DFT results

| Compound | Symmetry | Case | Theory | Remark | IP [eV] |
|---|---|---|---|---|---|
| Cd2SeTe | I-42d | (110) surface, 8.9 Å film | r²SCAN | - | 5.8 |
| SrSbAsO6 | P312 | (11-20) surface, 7.7 Å film | HSEsol | - | 8.3 |
| RbBeF3(001) surface | No. 19 | 6.3 Å slab | GGA-PBEsol | - | 7.3 |
| KHgSe(001) surface | No. 12 | 14.5 Å slab | rSCAN | - | 3.5 |
| ordered Sr0.8Ca0.2O(110) surface | No. 87 | 16.9 Å slab | vdW-DF | - | 3.0 |
| Al5P2As2Sb(010) surface | No. 8 | 6.0 Å slab | BEEF-vdW | - | 5.6 |
| arsenic dioxide | No. 62 | 2D slab, layer count 2 | HSE06+D3 | - | 9.9 |
| Hf2ZrSnS8 | No. 12 | 2D slab, 1L | HSE06+D3(BJ) | - | 7.2 |
| Ge2Bi2Se5(010) surface | No. 8 | 8.6 Å slab | GGA-PBEsol | - | 4.6 |
| NaTl2AlF6(110) surface | No. 225 | 11.7 Å slab | r²SCAN | - | 7.0 |
| FrNa2AsS4(100) surface | No. 121 | 3.6 Å slab | GGA-PBEsol | - | 5.4 |
| strontium dithionate | - | 2D slab | HLE16 | - | 10.0 |
| Zr3Se4Te2 | - | sheet | TASK | - | 5.3 |
| SbBO3 | No. 2 | 2D slab, layer count 2 | r2SCAN+D3(BJ) | - | 6.1 |
| InGaSSe | No. 156 | 2D slab, 1L | rVV10 | doubtful | 6.1 |
| Cu2SiS3(010) surface | No. 43 | 11.0 Å slab | r2SCAN+D3(BJ)-ATM | - | 5.4 |